hydroxylated monoclinic HfO₂(1̄11) surface bearing 2.3 terminal OH and 2.3 bridging OH per nm², reaction O-H* + SiH3Cl → O-SiH3* + HCl (first ligand exchange), lateral cell size 1.31 nm² by r2SCAN+rVV10 (remark: other bonds change too) => length of the newly formed Si–O bond in the product 1.64 Å
SiH2Cl2 adsorbed on Si-terminated PtSi(011) (axes b < a < c) precovered with 3.8 CH2CHCH2 per nm², 1.58 nm² cell by rev-vdW-DF2 => intramolecular Cl–Si bond length of the adsorbed species 2.06 Å, intramolecular Si–H bond length of the adsorbed species 1.48 Å
amorphous oxide with a metal composition of In:Ga:Zn = 5:1:3, O atom (bonded to 2 In, 1 Ga and 1 Zn at 1.89 to 2.22 Å), defect-free quenched configuration #6 by HSE06 on r2SCAN geometries (remark: such values missed their lab check; a learned potential made the glass) => electric quadrupole coupling constant C_Q of the O-17 nucleus 3.82 MHz
the reaction SiH3N(CH3)2* → SiH2N(CH3)2* + H* on Si-terminated NbSi2(10-12) precovered with 6.5 Br per nm², 1.53 nm² cell by rev-vdW-DF2 (remark: this method missed its lab check on clean surfaces' barriers; the surface itself rearranges; the layer rearranges into a higher form than its reference, and a lower one may exist; getting through the layer probably has a higher barrier; it binds differently on the clean surface) => transition-state energy relative to that on the clean surface, both referenced to the gas phase 1.67 eV